Simulation summary

| formula | space group | method | net spin moment [μ_B/atom] |
|---|---|---|---|
| rhombohedral Re₄Ta₃Ti | R3̄m | DFT-r2SCAN | 0.00 |
| Rb2MgSiS4 | Fddd | DFT-HSE06 | 0.00 |
| cubic Al₄Zn₃Pd₈Ge | Pm3̄m | DFT-r2SCAN | 0.00 |
| trigonal Sn₄NiTe₂ | P3̄m1 | DFT-r2SCAN | 0.00 |
| tetragonal Nb₄N₅ | I4/m | DFT-PBEsol | 0.00 |
| cubic Ta₂NaCs₂As₄O₁₂Cl | Fd3̄ | DFT-r2SCAN | 0.00 |
| triclinic Al₈Hg₆PbTe₂₀ | P1 | r2SCAN+rVV10 | 0.00 |
| monoclinic NbTe₂Br₂ | C2/m | r2SCAN+D4 | 0.00 |